Computed values

crystal  functional  D(E) averaged from about 0.2 eV below to about 0.2 eV above EF [states/eV per atom]
Zr₂CSn MAX phase  DFT (PBE)  0.403